compound  symmetry  case  method  remark  energy of formation [eV]
Hg3Cd3Mg2Se8  P222, #16  neutral vacancy on the Hg sublattice (site 1 of 2), 32-atom supercell, elemental reference states  GGA-PBE  -  2.47
Ge3Bi2Te6  Cm, #8  neutral vacancy on the Te sublattice (site 2 of 6), 33-atom supercell, elemental reference states  rVV10  -  1.96
rock-salt LaAs  -  neutral interstitial O atom, supercell of 32 atoms, under lanthanum-rich conditions  GGA-PBE  -  -2.18
NbC  F-43m  neutral H interstitial, 32-atom cell, C-rich  SevenNet-l3i5 (machine-learned potential)  -  -0.07
Cu5Sr  P6/mmm, #191  neutral vacancy on the Cu sublattice (6-fold site), (0001) biaxial strain ε = +3%, 36-atom cell, Sr-rich limit  revPBE+D3(BJ)  doubtful: it includes the strain energy of another functional's geometry  1.24
GeSi3C3Sn  P3m1  neutral Cu interstitial, 32-atom cell, from the pure elements  GGA-PBEsol  -  1.12
MoWNb2Se8  Pmm2, #25  neutral vacancy on the Se sublattice (next to 2 Mo and 1 Nb), 24-atom supercell, elemental reference states  MACE-MPA-0 (machine-learned potential)  doubtful: it includes the strain energy of another functional's geometry  2.50
alpha-MnTe  P63/mmc, #194  neutral Te interstitial, supercell of 36 atoms, under manganese-rich conditions  GGA-PBE  -  3.26
In2Sc2YN5  R3m, #160  neutral antisite Y on the Sc sublattice (site 2 of 2), 30-atom supercell, elemental reference states  MACE-MPA-0 (machine-learned potential)  -  0.61
Mo3WC4  Pmm2, #25  neutral vacancy on the Mo sublattice (site 1 of 2), 32-atom supercell, elemental reference states  PW91  doubtful: it includes the strain energy of another functional's geometry  5.89
SnGeSSe  R3m  neutral Sn interstitial, 28-atom cell, from the pure elements  SevenNet-l3i5 (machine-learned potential)  -  1.56
Ag4Na4SeSTe2  I4mm, #107  neutral vacancy on the Na sublattice (next to 4 Ag, 1 Se and 4 Te), 24-atom supercell, elemental reference states  GGA-PBEsol  -  1.80
NaSbTe2  R-3m, #166  neutral interstitial Cu atom, 28-atom supercell, elemental reference states  PW91  doubtful: it includes the strain energy of another functional's geometry  1.12
CoCuAl2  P4/mmm  neutral Al vacancy, 32-atom cell, from the pure elements  r²SCAN  doubtful: it includes the strain energy of another functional's geometry  2.97
BiSbSeTe2  P1, #1  neutral vacancy on the Bi sublattice (next to 2 Se and 4 Te), 30-atom supercell, elemental reference states  LDA  doubtful  2.13
Nb2Ta3C5  C2/m, #12  neutral vacancy on the C sublattice (site 2 of 3), 30-atom supercell, elemental reference states  SevenNet-0 (machine-learned potential)  -  0.56